At the hybrid DFT (HSE06) level, Pb3SeTe2 (space group C2/c, monoclinic) (remark: doubtful: it includes the strain energy of another functional's geometry) shows a formation energy of -0.5 eV per atom.

At the DFT (r2SCAN) level, HgZn3S3Te (space group P3m1) shows a volume of 23 Å³ per atom.

According to hybrid DFT (HSE06), the Ir2Si (001) surface (space group Pnma, orthorhombic) (11.5 Å film) has a calculated band gap of 0.0 eV.

According to rev-vdW-DF2, SSbSiTe2 (space group P1, triclinic) has a mean distance from S to its nearest neighbour of 2.156 Å.

According to DFT-PBEsol, Co2Al3 (space group R-3m) has a bulk modulus of 137 GPa.

At the DFT-PBEsol level, C2Sc4SeSn (space group P-6m2, hexagonal) shows an elastic constant C33 of 207.7 GPa, an elastic constant C44 of 69.82 GPa, a Poisson's ratio (Hill average) of 0.223, a longitudinal speed of sound in a polycrystal of 6.447 km/s, a transverse speed of sound in a polycrystal of 3.848 km/s and an elastic Debye temperature of 494.1 K.

According to PET-OMat-S (machine-learned potential), WTi2O6 (space group P-31m) has a lowest optical phonon at the zone centre (negative if imaginary) of -54.03 cm⁻¹.

At the DFT-PBEsol level, a neutral O vacancy (4-fold site) in O8RbS2Sc (space group P-3, trigonal) (36-atom cell) shows a calculated widest gap near the Fermi level of 3.939 eV and a calculated gap between filled and empty levels of 3.939 eV.

At the PBEsol+DMFT level, the Al4Fe5W (101) surface (space group P4/mmm, tetragonal) (5.6 Å film) shows a largest lasting moment of a d shell in the paramagnet of 2.432 μB and a largest instantaneous moment of a d shell of 2.651 μB.

At the N12 level, the Ge2TaZr2 (101) surface (space group P4/mbm, tetragonal) (9.9 Å film) shows a calculated band gap of 0.0 eV.

At the r2SCAN+rVV10 level, the Al5Co2Ta (100) surface (space group I4/mmm, tetragonal) (5.8 Å film) shows a density of states within about 0.2 eV of the Fermi level of 0.334 states/eV per atom and a largest spin moment on one atom of 1.356 μB.

At the HISS level, substitutional Fe on the Mn site in MnSe4Ta2 (space group P-1, triclinic) (1 in 4) shows a net spin moment of the cell of 0.963 μB and a largest spin moment on one atom of 4.434 μB.